{"compound": "Co₁₃Ir₂Pd₂B₂ (cobalt iridium palladium boride)", "space_group": "P2/m, monoclinic", "method": "r²SCAN", "ρ_calc [g/cc]": 10.60, "energy above the convex hull of competing phases [meV/atom]": 120, "crystal binding energy relative to isolated atoms [eV/atom]": 5.04, "electronic density of states at the Fermi level N(EF) [per eV per atom]": 0.67}
{"compound": "stannite-type copper cadmium tin sulfide", "method": "HSE", "calculated bandgap energy [eV]": 1.1, "expt.": "band gap 1.39 eV (tetragonal)"}
{"compound": "PrMn2Si2", "space_group": "I4/mmm", "method": "r²SCAN", "shear modulus G [GPa]": 69, "modulus of elasticity in tension [GPa]": 164}
{"compound": "AlSnAsO₄", "space_group": "R3m, rhombohedral", "method": "r²SCAN+rVV10", "calculated direct band gap [eV]": 3.14}